Ca3Al3Sn2NbO14 (P321) | MACE-MPA-0 (machine-learned potential) (remark: doubtful: the cell is unstable against strain in DFT) | shear modulus (Hill average) 28.28 GPa | Young's modulus (Hill average) 77.02 GPa | elastic constant C11 113.8 GPa | elastic constant C12 77.36 GPa | elastic constant C13 68.55 GPa | elastic constant C33 198.0 GPa
hafnium palladium silicide Hf2Pd3Si4 (#164) | N12 | volume 17.3 Å³ per atom
Ta3MoN2 (P3m1) | rMS-RPBEl | density of states within about 0.2 eV of the Fermi level 0.502 states/eV per atom
AgAu7CuSn2 (Cm), -2.25% uniaxial strain along [100] | r2SCAN | lattice constant a 14.30 Å | lattice constant b 4.403 Å | lattice constant c 6.541 Å | density 14.41 g/cm³ | mean distance to the nearest neighbour 2.721 Å | shortest distance from Ag to its first shell of neighbours 2.784 Å
Lu1 O3 Sb1 (#160) | HSE06 | formation energy -2.44 eV per atom
C5H5BO4 (#14), +2.4% isotropic strain within the (001) plane | rVV10 | hole mass (harmonic mean over directions) 2.548 m_e | energy relative to the unstrained cell 1.139 meV/atom | mean in-plane stress, positive in tension 0.733 GPa
Al5 As6 In2 Sb1 (#160), +1.5% uniaxial strain parallel to [1-100] | PBEsol | volume 25.3 Å³ per atom
hafnium vanadium oxide HfVO4 (#129) | WC (remark: doubtful: it includes the strain energy of another functional's geometry) | formation energy -2.90 eV per atom
Ge14 Pb1 Si1 (#156) | PET-OMat-S (machine-learned potential) | bulk modulus 53 GPa
InAl3BAs5 (R3m) | r2SCAN | volume 22.2 Å³ per atom
SnVMoS6 (P3m1), at 3 GPa | HSE06 | magnetic moment 0.12 μB per atom
VFe3 (Pm-3n) | HSE06 (remark: doubtful) | magnetic moment 1.37 μB per atom
rubidium cesium niobium oxide Rb2CsNbO4 (#121) | HSE06 (remark: doubtful) | hole mass (harmonic mean over directions) 3.140 m_e
Au7Pb (Fm-3m) | r2SCAN+rVV10 (remark: doubtful) | density of states within about 0.2 eV of the Fermi level 0.339 states/eV per atom
hafnium(IV) telluride (HfTe2) (#164) | PBEsol | density of states within about 0.2 eV of the Fermi level 0.316 states/eV per atom | mean Fermi velocity 5.206 10⁵ m/s
MgPdGa (P21/c) | GAM | density of states within about 0.4 eV of the Fermi level 0.293 states/eV per atom